Crystal & Space group & Case & Functional & Remark & Result \\
\hline
Mg3 Nb6 O11 & P-3m1 & substitutional strontium impurity at the magnesium site (Sr_{Mg}) (4-fold site), 1 in 6 & HSE06 & doubtful: it includes the strain energy of another functional's geometry & substitution energy 0.63 eV \\
Br6 K3 La1 & R-3 & (11-20) face, 12.4 Å film & r2SCAN & - & surface energy γ 0.23 J/m² \\
Cs2 Sn1 Te4 Zn2 & P-1 & neutral vacant cesium site (Va_{Cs}), 27-atom cell, from the pure elements & PET-OMAD-S (machine-learned potential) & - & E_f 2.14 eV \\
Cd2 Mg1 S1 Te2 & Immm & - & PBEsol & - & atomic volume 24.3 Å³/atom \\
Ge1 O3 Sn1 & R-3 & - & r2SCAN+rVV10 & - & a-axis lattice constant 4.924 Å; cell length c 20.86 Å; calculated density 5.444 g/cm3; average distance from each atom to its closest neighbor 1.935 Å; average interlayer spacing 6.954 Å \\
Ge3Si2C & P3m1 & (11-20) surface, 7.4 Å film & PET-OMAD-S (machine-learned potential) & - & surface energy γ 0.96 J/m² \\
lead orthogermanate & Pmc2_1 & - & r2SCAN & - & atomic volume 17.2 Å³/atom \\
As1 Be2 N3 & Cmc2_1 & - & r2SCAN & - & compression modulus 202 GPa \\
Al5 Ni1 Rh6 & Cmmm & (010) face, 18.8 Å film & HISS & - & electronic density of states near the Fermi level (within about 0.2 eV) 0.149 states/eV per atom; spin polarization ratio near the Fermi energy -1.40 %; max. atomic spin moment ms 1.494 μ_B \\
C3 Hf4 S1 & R-3m & neutral interstitial oxygen atom (O_{i}), 32-atom cell, from the pure elements & BLYP & doubtful: it includes the strain energy of another functional's geometry & E_f -0.27 eV \\
C1 Ir1 V2 & - & slab model of the (11-20) surface, about 7 Å thick (on the ordered crystal's own axes), with Ru for the outermost Ir & HSE06 & - & electronic density of states near the Fermi level (within about 0.2 eV) 0.500 states/eV per atom \\
Sr2Au3Ag & Cm & neutral Au vacancy (site 3 of 3), 24-atom cell, from the pure elements & r2SCAN+SOC & doubtful: it includes the strain energy of another functional's geometry & E_f 1.37 eV \\
Au1 Ba1 Mg2 Pt1 & I4mm & (100) face, 6.6 Å film & HSEsol & doubtful & electronic density of states near the Fermi level (within about 0.2 eV) 0.230 states/eV per atom \\
As1 Nb1 Sc1 & Fmmm & - & r2SCAN & - & atomic volume 18.4 Å³/atom \\
Bi1 La2 S1 & R-3m & - & r2SCAN & - & formation energy from the elements -1.82 eV/atom \\
palladium(II) oxychloride & I4_1/amd & - & r2SCAN & - & formation energy from the elements -0.62 eV/atom \\